First-principles data

PET-MAD-S 1.6 (machine-learned potential) predicts that GeSi2C2Sn (space group I-4m2) has an energy of formation of 0.41 eV/atom.
DFT-PBE predicts that Ge2NI (space group Pmn2_1) (remark: doubtful: it includes the strain energy of another functional's geometry) has an energy of formation of 0.12 eV/atom.
DFT-PBEsol gives NiFe3B4 (space group Pm) an energy of formation of -0.43 eV/atom.
MACE-MPA-0 (machine-learned potential) predicts that Si2GeN4 (space group Imma) has an energy of formation of -0.63 eV/atom.
DFT-PBE predicts that Hf3Ti2N5 (space group C2/m) has an energy of formation of -1.66 eV/atom.
DFT (r2SCAN) predicts that ZrTi2C (space group P63/mmc) (remark: doubtful: it includes the strain energy of another functional's geometry) has an energy of formation of -0.53 eV/atom.
DFT (r2SCAN) gives ZrHf5Si2O16 (space group I-4m2) an energy of formation of -3.65 eV/atom.
PET-OMat-S+D3(BJ) (machine-learned potential) predicts that a sheet of NiClBr (space group R3m) (1 layer) has an energy of formation of -0.69 eV/atom.